DFT results

harmonic transition-state theory on optB88-vdW//rev-vdW-DF2 predicts that the reaction MoCp2Cl2* → MoCpCl2* + (Cp)* on Mo(110) (remark: the same calculation in rev-vdW-DF2 missed its lab check on barriers; the path may rise further; it probably has a faster way to split; only an estimate, as no saddle converged; further bonds break past the saddle) has a log10 kf(200 °C) in s⁻¹ of 11.8, a log10 kf(300 °C) in s⁻¹ of 12.0, a log10 kf(400 °C) in s⁻¹ of 12.2, a log10 of the reverse reaction rate per site in s⁻¹ at unit coverages and 300 °C of -13.4 and a log10 of the reactive sticking coefficient at 300 °C of 0.0.
harmonic transition-state theory on optB88-vdW//rev-vdW-DF2 gives the reaction Ru(dmpd)* + O* → Ru(CH3C(CH)CHC(CH2)CH3)* + OH* on Ru(0001) (dmpd: 2,4-dimethylpentadienyl) (remark: the same calculation in rev-vdW-DF2 missed its lab check on barriers) a log₁₀(k1/s⁻¹), forward step, per site with θ = 1 for each adsorbed reactant, T = 200 °C of -5.2, a log₁₀(k1/s⁻¹), forward step, per site with θ = 1 for each adsorbed reactant, T = 300 °C of -1.8, a log₁₀(k1/s⁻¹), forward step, per site with θ = 1 for each adsorbed reactant, T = 400 °C of 0.5 and a log10 of the reverse reaction rate per site in s⁻¹ at unit coverages and 300 °C of 0.9.
harmonic transition-state theory on rev-vdW-DF2 gives the reaction Ru(Me-amd)* → Ru(CH3NC(CH3)NCH2)* + H* on Al-terminated RuAl(100) (Me-amd: N,N'-dimethylacetamidinate) (remark: this method missed its lab check on barriers; the barrier may be too low, as DFT didn't follow the whole path) a log10 kf(200 °C) in s⁻¹ of 4.8, a log10 kf(300 °C) in s⁻¹ of 6.3, a log10 kf(400 °C) in s⁻¹ of 7.4 and a log10 of the reverse reaction rate per site in s⁻¹ at unit coverages and 300 °C of 1.6.
harmonic transition-state theory on optB88-vdW//rev-vdW-DF2 predicts that the reaction Al(Me-amd)Cl* → AlCl* + Me-amd* on Al/Sc-terminated Al3Sc(111) (Me-amd: N,N'-dimethylacetamidinate) (remark: the same calculation in rev-vdW-DF2 missed its lab check on barriers) has a log10 kf(200 °C) in s⁻¹ of 7.1, a log10 kf(300 °C) in s⁻¹ of 7.8, a log10 kf(400 °C) in s⁻¹ of 8.2 and a log10 of the reverse reaction rate per site in s⁻¹ at unit coverages and 300 °C of 11.0.
harmonic transition-state theory on optB88-vdW//rev-vdW-DF2 gives CCO(ads) → CO(ads) + C(ads) on Rh(111) (remark: the same calculation in rev-vdW-DF2 missed its lab check on barriers) a log10 kf(200 °C) in s⁻¹ of 6.9, a log10 kf(300 °C) in s⁻¹ of 7.9, a log10 kf(400 °C) in s⁻¹ of 8.6 and a log10 of the reverse reaction rate per site in s⁻¹ at unit coverages and 300 °C of 2.2.
harmonic transition-state theory on rev-vdW-DF2 gives the elementary step *OH → *H + *O on the Si-terminated (10-12) surface of TaSi2 (remark: this method missed its lab check on barriers) a log10 kf(200 °C) in s⁻¹ of 6.6, a log10 kf(300 °C) in s⁻¹ of 7.7 and a log10 kf(400 °C) in s⁻¹ of 8.5.
harmonic transition-state theory on rev-vdW-DF2 gives the reaction AlCl3* → AlCl2* + Cl* on Al-terminated θ-CuAl2(001) precovered with 15.7 Al per nm² (supercell area of 1.46 nm²) (remark: this method missed its lab check on clean surfaces' barriers; may be too fast, as any rise to the separated fragments isn't counted) a log10 kf(200 °C) in s⁻¹ of 10.7, a log10 kf(300 °C) in s⁻¹ of 11.1, a log10 kf(400 °C) in s⁻¹ of 11.3 and a log10 of the reactive sticking coefficient at 300 °C of 0.0.
harmonic transition-state theory on RPBE//rev-vdW-DF2 gives IrCl* → Ir* + Cl* on O-precovered Ir(111) (9.7 O/nm²) (supercell area of 1.03 nm²) (remark: the layer rearranges into a higher form than its reference, and a lower one may exist; the barrier may be too high, as the path starts above the reactants' lowest state; the saddle has no imaginary mode on a rigid slab; the search may have missed a lower arrangement of the layer) a log10 kf(200 °C) in s⁻¹ of -15.5, a log10 kf(300 °C) in s⁻¹ of -10.7, a log10 kf(400 °C) in s⁻¹ of -7.2 and a log10 of the reverse reaction rate per site in s⁻¹ at unit coverages and 300 °C of -2.7.
harmonic transition-state theory on r2SCAN+rVV10//rev-vdW-DF2 predicts that the reaction O2* → 2 O* on Cu(111) (remark: the same calculation in rev-vdW-DF2 missed its lab check on barriers) has a log10 kf(200 °C) in s⁻¹ of 12.0, a log10 kf(300 °C) in s⁻¹ of 12.2, a log10 kf(400 °C) in s⁻¹ of 12.4, a log10 of the reverse reaction rate per site in s⁻¹ at unit coverages and 300 °C of -11.7 and a log10 of the reactive sticking coefficient at 300 °C of 0.0.
harmonic transition-state theory on optB88-vdW//rev-vdW-DF2 predicts that the bond scission of adsorbed CH2NH2 that gives CH2NH* and H* on tungsten (110) (remark: the same calculation in rev-vdW-DF2 missed its lab check on barriers) has a log10 kf(200 °C) in s⁻¹ of 3.7, a log10 kf(300 °C) in s⁻¹ of 5.4, a log10 kf(400 °C) in s⁻¹ of 6.5 and a log10 of the reverse reaction rate per site in s⁻¹ at unit coverages and 300 °C of -3.3.
harmonic transition-state theory on rev-vdW-DF2 predicts that loss of one Br atom from adsorbed MoBr2 to the surface, forming MoBr* and Br*, on Si-terminated Mo3Si(110) (remark: this method missed its lab check on barriers) has a log10 kf(200 °C) in s⁻¹ of 8.6, a log10 kf(300 °C) in s⁻¹ of 9.3, a log10 kf(400 °C) in s⁻¹ of 9.9 and a log10 of the reverse reaction rate per site in s⁻¹ at unit coverages and 300 °C of 11.5.
harmonic transition-state theory on optB88-vdW//rev-vdW-DF2 gives SiH3CH3(ads) → CH3(ads) + SiH3(ads) on mixed-terminated (Co/Si) CoSi(100) (remark: the same calculation in rev-vdW-DF2 missed its lab check on barriers; it probably has a faster way to split) a log10 kf(200 °C) in s⁻¹ of 3.9, a log10 kf(300 °C) in s⁻¹ of 5.4, a log10 kf(400 °C) in s⁻¹ of 6.5, a log10 of the reverse reaction rate per site in s⁻¹ at unit coverages and 300 °C of 6.0 and a log10 of the reactive sticking coefficient at 300 °C of -1.6.
harmonic transition-state theory on RPBE//rev-vdW-DF2 gives the decomposition of surface-bound CH2C(CH2)NCHC to surface-bound CH2C(CH2)N and CHC on silicon-terminated NiSi2(111) a log10 kf(200 °C) in s⁻¹ of -0.5, a log10 kf(300 °C) in s⁻¹ of 2.1, a log10 kf(400 °C) in s⁻¹ of 3.9 and a log10 of the reverse reaction rate per site in s⁻¹ at unit coverages and 300 °C of 3.8.
harmonic transition-state theory on r2SCAN+rVV10//rev-vdW-DF2 predicts that the reaction H2O* + O* → 2 OH* on Si-terminated tetragonal MoSi2(112) precovered with 14.5 O per nm² (supercell area of 1.24 nm²) (remark: the same calculation in rev-vdW-DF2 missed its lab check on clean surfaces' barriers; the surface itself rearranges; the layer has a lower arrangement that the search missed; the layer rearranges into a lower form than its reference; may include a further rebuilding of the surface) has a log₁₀(k1/s⁻¹), forward step, per site with θ = 1 for each adsorbed reactant, T = 200 °C of 12.6, a log₁₀(k1/s⁻¹), forward step, per site with θ = 1 for each adsorbed reactant, T = 300 °C of 12.7 and a log₁₀(k1/s⁻¹), forward step, per site with θ = 1 for each adsorbed reactant, T = 400 °C of 12.8.
harmonic transition-state theory on rev-vdW-DF2 predicts that Ti(HI)(NH)I3(ads) → Ti(NH)I3(ads) + HI(ads) on mixed-terminated (N/Ti) TiN(100) (remark: this method missed its lab check on barriers; the barrier may be far too high, as the path may not begin at the reactant's lowest pose; only an estimate, as no saddle converged) has a log10 kf(200 °C) in s⁻¹ of 3.3, a log10 kf(300 °C) in s⁻¹ of 4.8, a log10 kf(400 °C) in s⁻¹ of 5.8 and a log10 of the reverse reaction rate per site in s⁻¹ at unit coverages and 300 °C of 3.6.
harmonic transition-state theory on RPBE//rev-vdW-DF2 predicts that acac* + CH3OH* → Hacac* + CH3O* on Ni(111) (Hacac: acetylacetone (enol), acac: acetylacetonate) has a log₁₀(k1/s⁻¹), forward step, per site with θ = 1 for each adsorbed reactant, T = 200 °C of 8.7, a log₁₀(k1/s⁻¹), forward step, per site with θ = 1 for each adsorbed reactant, T = 300 °C of 9.3, a log₁₀(k1/s⁻¹), forward step, per site with θ = 1 for each adsorbed reactant, T = 400 °C of 9.7 and a log10 of the reverse reaction rate per site in s⁻¹ at unit coverages and 300 °C of 9.7.
harmonic transition-state theory on rev-vdW-DF2 predicts that the reaction Ni(tmeda)Cl2* + AlI2* → Ni(tmeda)Cl* + AlClI2* on Al/Ni-terminated NiAl(110) (tmeda: tetramethylethylenediamine) (remark: this method missed its lab check on barriers; further bonds break past the saddle) has a log₁₀(k1/s⁻¹), forward step, per site with θ = 1 for each adsorbed reactant, T = 200 °C of 12.5, a log₁₀(k1/s⁻¹), forward step, per site with θ = 1 for each adsorbed reactant, T = 300 °C of 12.5 and a log₁₀(k1/s⁻¹), forward step, per site with θ = 1 for each adsorbed reactant, T = 400 °C of 12.6.
harmonic transition-state theory on RPBE//rev-vdW-DF2 gives the bond scission of adsorbed CH3CH(CH2)NC(CH3)O that gives CH3CH(CH)NC(CH3)O* and H* on cobalt (0001) a log10 kf(200 °C) in s⁻¹ of 9.0, a log10 kf(300 °C) in s⁻¹ of 9.7, a log10 kf(400 °C) in s⁻¹ of 10.3 and a log10 of the reverse reaction rate per site in s⁻¹ at unit coverages and 300 °C of 7.6.
harmonic transition-state theory on rev-vdW-DF2 gives the reaction Al(CH3)Cl2* → AlCl2* + CH3* on Al-terminated γ-TiAl(110) (remark: this method missed its lab check on barriers) a log10 kf(200 °C) in s⁻¹ of 8.3, a log10 kf(300 °C) in s⁻¹ of 9.0, a log10 kf(400 °C) in s⁻¹ of 9.5, a log10 of the reverse reaction rate per site in s⁻¹ at unit coverages and 300 °C of 11.0 and a log10 of the reactive sticking coefficient at 300 °C of 0.0.
harmonic transition-state theory on optB88-vdW//rev-vdW-DF2 predicts that TiI2_ads → TiI_ads + I_ads on silicon-terminated TiSi2(111) with the C54 structure (remark: the same calculation in rev-vdW-DF2 missed its lab check on barriers) has a log10 kf(200 °C) in s⁻¹ of 9.7, a log10 kf(300 °C) in s⁻¹ of 10.1, a log10 kf(400 °C) in s⁻¹ of 10.4 and a log10 of the reverse reaction rate per site in s⁻¹ at unit coverages and 300 °C of 11.5.
harmonic transition-state theory on RPBE//rev-vdW-DF2 gives the reaction cyclo[C(CH2CH3)(SiI3)CHCHCHCH]* → cyclo[C(CH2CH3)(SiI2)CHCHCHCH]* + I* on Si-terminated IrSi(011) (axes b < a < c) a log10 kf(200 °C) in s⁻¹ of 3.4, a log10 kf(300 °C) in s⁻¹ of 5.2, a log10 kf(400 °C) in s⁻¹ of 6.5, a log10 of the reverse reaction rate per site in s⁻¹ at unit coverages and 300 °C of -9.4 and a log10 of the reactive sticking coefficient at 300 °C of -15.2.
harmonic transition-state theory on rev-vdW-DF2 gives the reaction Mo((CH3)3CN)(N(CH3)2)2* → Mo(N(CH3)2)2* + (CH3)3CN* on Mo/N-terminated β-Mo2N(001) (remark: this method missed its lab check on barriers; the program warned about an electronic state; the barrier may be too low, as DFT didn't follow the whole path) a log10 kf(200 °C) in s⁻¹ of 1.7, a log10 kf(300 °C) in s⁻¹ of 3.7, a log10 kf(400 °C) in s⁻¹ of 5.1 and a log10 of the reverse reaction rate per site in s⁻¹ at unit coverages and 300 °C of 2.4.
harmonic transition-state theory on r2SCAN+rVV10//rev-vdW-DF2 predicts that the reaction Ni(CH3CH(CH3)NC(CH2)NCH(CH3)CH3)(iPr-amd)* → Ni(iPr-amd)* + CH3CH(CH3)NC(CH2)NCH(CH3)CH3* on Ni/Si-terminated NiSi(111) (iPr-amd: N,N'-diisopropylacetamidinate) (remark: the same calculation in rev-vdW-DF2 missed its lab check on barriers; the barrier may be far too high, as the path may not begin at the reactant's lowest pose) has a log10 kf(200 °C) in s⁻¹ of 5.6, a log10 kf(300 °C) in s⁻¹ of 7.1, a log10 kf(400 °C) in s⁻¹ of 8.1 and a log10 of the reverse reaction rate per site in s⁻¹ at unit coverages and 300 °C of -6.9.
harmonic transition-state theory on rev-vdW-DF2 predicts that the decomposition of adsorbed Rh(cyclo[CCHCHCHCH])(C2H4)2 to adsorbed Rh(C2H4)2 and adsorbed cyclo[CCHCHCHCH] on the Al/Rh termination of RhAl(110) (remark: this method missed its lab check on barriers) has a log10 kf(200 °C) in s⁻¹ of 8.2, a log10 kf(300 °C) in s⁻¹ of 9.0, a log10 kf(400 °C) in s⁻¹ of 9.7 and a log10 of the reverse reaction rate per site in s⁻¹ at unit coverages and 300 °C of 8.6.